compound	symmetry	functional	result
SnCd2GeAs4	I-42m	DFT (PBEsol)	second-order elastic constant C33 82.61 GPa; second-order elastic constant C44 32.00 GPa; Hill-averaged Poisson ratio 0.321; polycrystalline P-wave velocity 3.966 km s⁻¹; transverse elastic wave velocity in the polycrystal 2.037 km s⁻¹; elastic-constant Debye temperature T_D 227.9 K
ZrSc2CaO6	R-3	DFT (PBEsol)	second-order elastic constant C33 127.3 GPa; second-order elastic constant C44 36.26 GPa; Hill-averaged Poisson ratio 0.260; polycrystalline P-wave velocity 7.086 km s⁻¹; transverse elastic wave velocity in the polycrystal 4.034 km s⁻¹; elastic-constant Debye temperature T_D 555.6 K
Y4NS3	I4/mmm	DFT (PBEsol)	second-order elastic constant C33 254.8 GPa; second-order elastic constant C44 45.94 GPa; Hill-averaged Poisson ratio 0.244; polycrystalline P-wave velocity 6.244 km s⁻¹; transverse elastic wave velocity in the polycrystal 3.632 km s⁻¹; elastic-constant Debye temperature T_D 449.4 K
Mg4P2O	I4/mmm	DFT-LDA	second-order elastic constant C33 171.7 GPa; second-order elastic constant C44 56.13 GPa; Hill-averaged Poisson ratio 0.234; polycrystalline P-wave velocity 7.878 km s⁻¹; transverse elastic wave velocity in the polycrystal 4.643 km s⁻¹; elastic-constant Debye temperature T_D 621.7 K
Cu2BeBr4	I-42m	GFN1-xTB (tight binding)	second-order elastic constant C33 41.72 GPa; second-order elastic constant C44 14.82 GPa; highest zone-center phonon frequency of the computed cell 520.1 1/cm; Hill-averaged Poisson ratio 0.324; polycrystalline P-wave velocity 3.038 km s⁻¹; transverse elastic wave velocity in the polycrystal 1.552 km s⁻¹
ZrBi2ZnO6	R3	DFT (PBEsol)	second-order elastic constant C33 121.6 GPa; second-order elastic constant C44 27.75 GPa; Hill-averaged Poisson ratio 0.379; polycrystalline P-wave velocity 4.042 km s⁻¹; transverse elastic wave velocity in the polycrystal 1.785 km s⁻¹; elastic-constant Debye temperature T_D 251.7 K
SrCaNCl	P-3m1	DFT (PBEsol)	second-order elastic constant C33 109.8 GPa; second-order elastic constant C44 28.93 GPa; Hill-averaged Poisson ratio 0.251; polycrystalline P-wave velocity 5.374 km s⁻¹; transverse elastic wave velocity in the polycrystal 3.099 km s⁻¹; elastic-constant Debye temperature T_D 375.1 K
TlHI2	I4/mcm	DFT (PBEsol)	second-order elastic constant C33 16.15 GPa; second-order elastic constant C44 5.94 GPa; highest zone-center phonon frequency of the computed cell 850.0 1/cm; Hill-averaged Poisson ratio 0.315; polycrystalline P-wave velocity 2.044 km s⁻¹; transverse elastic wave velocity in the polycrystal 1.063 km s⁻¹
CuIrY2C	P4/mmm	DFT (PBEsol)	second-order elastic constant C33 478.1 GPa; second-order elastic constant C44 38.98 GPa; Drude plasma energy ħω_p averaged over directions 4.024 eV; free-carrier plasma energy in the ab plane 3.904 eV; ω_p ∥ c 4.252 eV; (ρλ)_avg over directions 19.30 10⁻¹⁶ Ω m²
Ni2CaBaSi2	P4mm	r2SCAN meta-GGA	second-order elastic constant C33 25.76 GPa; second-order elastic constant C44 17.04 GPa; Hill-averaged Poisson ratio 0.197; polycrystalline P-wave velocity 3.730 km s⁻¹; transverse elastic wave velocity in the polycrystal 2.292 km s⁻¹; elastic-constant Debye temperature T_D 263.4 K
Ca2SrBaSb2O	I4mm	PBEsol0	second-order elastic constant C33 70.87 GPa; second-order elastic constant C44 25.43 GPa; Hill-averaged Poisson ratio 0.224; polycrystalline P-wave velocity 4.328 km s⁻¹; transverse elastic wave velocity in the polycrystal 2.581 km s⁻¹; elastic-constant Debye temperature T_D 279.2 K
Zr2TiSe3Te3	P3m1	rVV10	second-order elastic constant C33 42.48 GPa; second-order elastic constant C44 12.70 GPa; Hill-averaged Poisson ratio 0.241